{"formula": "interstitial O near the SiO2/4H-SiC interfaces on both polar faces", "case": "0.3 Å inside 4H-SiC at interface 1 with SiO2 (Si face, (0001)), bonds to 1 C plus 1 Si in the 0 charge state and to 4 Si in the -2 charge state", "xc": "DFT (r2SCAN)", "remark": "one site in one model; a metastable level in HSE06; its depth differs with its charge; the same calculation in HSE06 missed its lab check", "transition level above valence band of 4H-SiC (-1/-2) [eV]": 0.77}